At the PBEsol+D3 level, monoclinic Na2Sb2Se3S (space group Pm, monoclinic) (remark: doubtful: it includes the strain energy of another functional's geometry) shows a NaSbSe2–NaSbS2 mixing energy (R-3m endmembers as reference) of 14.73 meV atom⁻¹.

According to r²SCAN, the (100) facet of orthorhombic dicalcium cuprate (space group Immm, orthorhombic) (d_slab = 6.5 Å) has a near-Fermi-level density of states (DOS, window half-width ≈ 0.2 eV) of 0.248 states/eV per atom.

According to r2SCAN+rVV10, the (10-10) facet of hexagonal Ti3Co2Cu3 (space group P-62m, hexagonal) (d_slab = 16.8 Å) has a near-Fermi-level density of states (DOS, window half-width ≈ 0.2 eV) of 0.706 states/eV per atom.

According to r²SCAN, hexagonal NbMoCN (space group P-6m2, hexagonal) has a length of lattice vector a of 2.938 angstrom and a unit cell dimension c of 11.47 angstrom.

At the TM level, a neutral S-on-Se antisite in Pb4S2SeTe (space group C2) (32-atom cell, from the pure elements) (remark: doubtful: it includes the strain energy of another functional's geometry) shows a ΔEf of 0.1 eV.

At the GGA-PBEsol level, a neutral cobalt-site vacancy (V_Co) in cubic ScRhCoIn (space group F-43m, cubic) (32-atom supercell, referenced to the pure elements) shows a ΔEf of 0.5 eV.

At the HSE level, the (100) facet of monoclinic Ca2Rh2Sb (space group C2/c, monoclinic) (d_slab = 14.4 Å) shows a near-Fermi-level density of states (DOS, window half-width ≈ 0.2 eV) of 0.271 states/eV per atom.

According to HSE, rhombohedral Yb2PdIr3 (space group R-3m, rhombohedral) (remark: 4f levels left out) has a calculated E_gap of 0.0 eV.

At the optB88-vdW level, the (100) facet of orthorhombic silver aluminum disulfide (space group Pna21, orthorhombic) (d_slab = 13.2 Å) (remark: doubtful: it includes the strain energy of another functional's geometry) shows a surface energy of 0.6 J/m2.

According to HSE, chlorine substituting for oxygen (Cl_O) in scheelite-type gadolinium orthovanadate (1-in-16 replacement) (remark: doubtful) has a calculated largest spacing between adjacent energy levels near the Fermi level of 2.707 eV.

At the rev-vdW-DF2 level, a sheet of TlBr (space group Cmcm) (4 layers) shows a cleaving energy of 0.3 J/m2.

At the MVS level, monoclinic gadolinium disulfide (space group P21/c, monoclinic) shows a largest local magnetic moment (spin contribution) of 6.755 μB.

According to HSE12s, the (100) facet of tetragonal RbKCaH4 (space group I4mm, tetragonal) (d_slab = 6.6 Å) has an E_vac − E_CBM of 0.7 eV.

At the PET-OMAD-S (machine-learned potential) level, Nb substituting for Ta in Ba3LaTa2O9 (space group P-3m1) (1 in 6) shows a substitutional energy of 0.3 eV.

At the r2SCAN+D3(BJ) level, a 2D slab of monoclinic ZrSn2S2Se4 (space group Cm, monoclinic) (2 layers thick) (remark: doubtful) shows an E_vac − E_CBM of 5.7 eV.

According to r²SCAN, rhombohedral SrMg9Y2 (space group R-3m, rhombohedral) has a length of lattice vector a of 6.132 angstrom and a unit cell dimension c of 29.68 angstrom.

At the GGA-PBEsol level, orthorhombic Y2Pt10AlGa3 (space group Amm2, orthorhombic) shows a formation energy from the elements of -0.9 eV atom⁻¹.

At the PET-OMAD-S (machine-learned potential) level, orthorhombic CuGa2AsSe2 (space group Cmc21, orthorhombic) shows a formation energy from the elements of -0.3 eV atom⁻¹.

According to HSE12s, monoclinic Rh3IrGe4 (space group Pm, monoclinic) has a near-Fermi-level density of states (DOS, window half-width ≈ 0.4 eV) of 0.360 states/eV per atom.

At the DFT-LDA level, a neutral Ge vacancy in Sn2GeSi9 (space group Pmm2) (48-atom cell) shows a calculated E_LUMO − E_HOMO of 0.000 eV.

At the GGA-PBEsol level, hexagonal LaNiPt3Ga6 (space group P-6m2, hexagonal) shows a near-Fermi-level density of states (DOS, window half-width ≈ 0.4 eV) of 0.363 states/eV per atom, an arithmetic mean of the Voigt and Reuss shear moduli of 48.64 GPa, a modulus of elasticity (Hill average) of 130.9 GPa, a C11 of 202.5 GPa, a C12 of 113.0 GPa and a C13 of 114.8 GPa.

According to GGA-PBEsol, monoclinic Ga5AlSb6 (space group Pm, monoclinic) has a calculated E_LUMO − E_HOMO of 0.151 eV.

At the HISS level, germanium substituting for indium (Ge_In) in orthorhombic SrMg5In2 (space group Immm, orthorhombic) (1-in-6 replacement) shows a near-Fermi-level density of states (DOS, window half-width ≈ 0.4 eV) of 0.302 states/eV per atom.

According to HSE, W substituting for In in PdIn (space group Pm-3m) (1 in 16) has a near-Fermi-level density of states (DOS, window half-width ≈ 0.4 eV) of 0.382 states/eV per atom.

At the DFT-LDA level, monoclinic Ge3SSeTe (space group Cm, monoclinic) (remark: doubtful: it includes the strain energy of another functional's geometry) shows a formation energy from the elements of -0.2 eV atom⁻¹.

At the GGA-PBEsol level, the (11-20) facet of rhombohedral ordered LaP0.5As0.5 (space group R-3m, rhombohedral) (d_slab = 4.3 Å) shows an E_vac − E_CBM of 2.5 eV.

At the r²SCAN level, rhombohedral Ti2AlC (space group R3m, rhombohedral) shows a length of lattice vector a of 3.049 angstrom and a unit cell dimension c of 20.66 angstrom.

At the r²SCAN level, hexagonal Y3Pd3Ag2 (space group P63/mcm, hexagonal) (remark: without LO-TO splitting) shows a maximum zone-center phonon frequency (no LO-TO splitting) of 168 1/cm.

According to r2SCAN+D3(BJ), a 2D slab of SnPt3S2Se6 (remark: doubtful) has a valence band maximum below the vacuum level of 5.9 eV.

At the BEEF-vdW level, the (110) facet of tetragonal Hf2MnIr (space group P4/mmm, tetragonal) (d_slab = 11.2 Å) shows a magnetic moment per atom of 0.3 μB per atom.

According to r²SCAN, monoclinic Ni2Cu3Al2In3 (space group Cm, monoclinic) has a formation energy from the elements of -0.2 eV atom⁻¹.

At the TPSS level, a neutral oxygen interstitial (O_i) in orthorhombic CaMg3O4 (space group Pmmm, orthorhombic) (32-atom supercell, referenced to the pure elements) (remark: doubtful: it includes the strain energy of another functional's geometry) shows a ΔEf of 1.0 eV.